With LAK on r²SCAN geometries, we obtain for a Ga atom (bonded to 4 O at 1.78 to 1.89 Å) in a-InGaZnO4 at a low density of 4.75 g/cm³ (non-defective cell, melt-quench realization 6) (remark: such values missed their lab check; a learned potential made the glass) a ⁷¹Ga quadrupolar coupling constant C_Q of -18.6 MHz.